When TiW$_2$S$_5$Te (space group Cm) is calculated with PBEsol+DMFT, the largest lasting magnetic moment of any d shell in the paramagnetic regime is 0.040 μ_B and the largest unscreened (instantaneous) d-shell local moment is 1.511 μ_B.